Computed values

formula & space group & system & method & work function [eV] \\
\hline
fluorite-type Sn$_{2}$Pt & - & (311) surface, 9.7 Å thick film & DFT (PBEsol) & 4.52 \\
Y3PdAl3Si2 & - & (10-10) film, about 12 Å thick (on the ordered crystal's own axes), with Gd for the outermost Y & DFT (PBEsol) & 2.84 \\
SnPd$_{5}$Se$_{2}$ & - & neutral missing Se atom in a sheet, 32 atoms per supercell & hybrid DFT (HSE06) & 5.23 \\
WSi & P4/nmm & (110) surface, 11.2 Å thick film & hybrid DFT (HSE06) & 4.57 \\